Computed values

| compound | case | functional | tungsten–nitrogen distance for the bond that the reaction cleaves [Å] | Mayer bond index of the W-N bond that the reaction cleaves | aluminum–hydrogen distance for the bond that the reaction cleaves [Å] | Mayer bond index of the Al-H bond that the reaction cleaves | d(W–H) for the bond formed by the reaction [Å] | Mayer bond order for the tungsten–hydrogen bond established in the course of the reaction |
|---|---|---|---|---|---|---|---|---|
| reactant complex of the gas-phase ligand exchange W((CH3)3CN)2(N(CH3)2)2 + AlH3 → WH((CH3)3CN)2(N(CH3)2) + AlH2(N(CH3)2) | S = 0 | ωB97X-D3(BJ) | 1.97 | 1.09 | 1.67 | 0.58 | 2.05 | 0.31 |